Calculated properties

[SOGGA] Mg2Zn3Se4Te (R3m), (11-20) surface, 4.1 Å film: calculated direct gap E_g,dir = 2.461 eV
[PBEsol] Sc2Ge2Se5 (Cm), (010) surface, 8.2 Å film: calculated direct gap E_g,dir = 1.312 eV